Simulation summary

| Crystal | Symmetry | Case | Theory | Remark | Result |
|---|---|---|---|---|---|
| Ru | P6_3/mmc | under [2-1-13] uniaxial tensile stress | r²SCAN | - | stored elastic energy at 1% elongation 2.1 meV atom⁻¹; stored elastic energy at 2.5% elongation 12.9 meV atom⁻¹; stored elastic energy at 5% elongation 48.1 meV atom⁻¹ |
| TiSi2 | P6_222 | C40 structure, (0001)[01-10] shear, all other stress components relaxed | r²SCAN | - | deformation energy (1.4% strain in shear) 0.9 meV atom⁻¹; deformation energy (3.5% strain in shear) 5.4 meV atom⁻¹; deformation energy (7% strain in shear) 21.2 meV atom⁻¹; deformation energy (10.5% strain in shear) 46.5 meV atom⁻¹; deformation energy (14% strain in shear) 79.2 meV atom⁻¹; deformation energy (17.5% strain in shear) 116.5 meV atom⁻¹ |
| NbN | Fm-3m | in hydrostatic tension | r²SCAN | in r2SCAN the structure is unstable, or nearly so, even before it's strained | strain energy at 0.8% mean linear strain 6.1 meV atom⁻¹; strain energy at 2% mean linear strain 36.4 meV atom⁻¹; strain energy at 4% mean linear strain 136.4 meV atom⁻¹; strain energy at 6% mean linear strain 287.7 meV atom⁻¹; strain energy at 8% mean linear strain 480.0 meV atom⁻¹; strain energy at 10% mean linear strain 704.5 meV atom⁻¹ |
| W | Im-3m | ordered substitutional alloy with Ru occupying 1/16 of the W sites, uncharged W15Ru ordered cell, symmetry Pm-3m, pulled along [100] under uniaxial stress | r²SCAN | - | stored elastic energy at 13.4% elongation 239.0 meV atom⁻¹; stored elastic energy at 15% elongation 278.6 meV atom⁻¹; stored elastic energy at 17.5% elongation 338.1 meV atom⁻¹ |